DFT results

| crystal | space group | case | theory | remark | result | measured |
|---|---|---|---|---|---|---|
| NbPS | Immm | +1.5% uniaxial deformation along [100], cell otherwise fixed | MACE-MPA-0 (machine-learned potential) | - | energy difference ΔE with respect to the unstrained lattice 1.976 meV atom⁻¹; uniaxial stress (+ tensile, − compressive) 2.542 GPa | - |
| lead zirconate titanate 50/50 | P4mm | - | DFT (PBEsol) | - | minimum optical phonon frequency ω_min at the Γ point (imaginary modes negative) -25.09 cm⁻¹ | - |
| Ba2YMn3O7 | Pmmm | - | PBE+U | - | cell length a 3.923 Å; lattice parameter b 4.083 Å; unit-cell edge length c 11.85 Å | - |
| KGdRu2S6 | P4/mmm | - | PET-OMat-S (machine-learned potential) | - | C44 19.68 GPa; polycrystalline Poisson's ratio ν (Hill average) 0.380; v_L (polycrystal) 4.982 km s⁻¹; transverse wave speed c_T in a polycrystalline solid 2.191 km s⁻¹; Debye temperature from elastic constants 270.7 K | - |
| Zr3C2 | P63/mmc | - | DFT (r2SCAN) | - | density of states within about 0.2 eV of the Fermi energy 0.204 states/eV per atom | - |
| perovskite caesium calcium chloride | - | -1.5% biaxial strain parallel to (110) | DFT (PBE) | - | density ρ 2.896 g/cm³; mean distance to the closest neighbouring atom 2.929 Å; shortest bond length from Ca to its first coordination sphere 2.691 Å; longest Ca–neighbour distance in the first coordination sphere 2.728 Å; perpendicular strain ε_⊥ along the (110) normal 1.163 % | unstrained CsCaCl3 (Pm-3m): density = 2.9 g/cm³ |
| Si8C5Ge3 | Cm | -1.2% uniaxial strain along [001] | DFT (r2SCAN) | - | computed bandgap 0.0 eV | - |
| Pr2TiAlO6 | R-3 | uniaxial strain ∥ [0001]: -1% | DFT (PBE) | - | computed bandgap 0.0 eV | - |
| Sn2Si3Ge5 | I-4m2 | +1.2% biaxial strain in the (001) plane | vdW-DF | - | computed bandgap 0.0 eV | - |
| ordered PdSi0.25Ge0.75 | Pm | - | DFT (PBEsol) | - | cell volume per atom 16 A^3/atom | - |
| scandium orthotantalate | P-4m2 | - | DFT (PBE) | - | computed bandgap 2.6 eV | - |
| Sr6Ru2ZnO12 | C2/m | -1.2% biaxial strain parallel to (001) | PET-OMAD-S+D3(BJ) (machine-learned potential) | - | cell volume per atom 13 A^3/atom | - |
| TaNbSe3 | P2_1/m | - | rSCAN | doubtful: it includes the strain energy of another functional's geometry | enthalpy of formation -0.9 eV per atom | - |
| ordered AlP0.75As0.25 | Pm | - | DFT (PBEsol) | doubtful | m_e* 0.32 m_e | - |
| face-centered cubic columbium | - | - | DFT (PBE) | doubtful: the cell is unstable against strain in DFT | C11 -17.93 GPa; C12 255.8 GPa; C44 -51.51 GPa | - |
| WTiO4 | Cmmm | - | vdW-DF-C09 | - | density of states within about 0.2 eV of the Fermi energy 0.587 states/eV per atom | - |